crystal & symmetry & system & theory & energy of substitution [eV] \\
\hline
NbSn3S7Se & P3m1 & In substituting for Sn (site 3 of 3), 1 in 9 & r2SCAN+D3(BJ) & 0.6 \\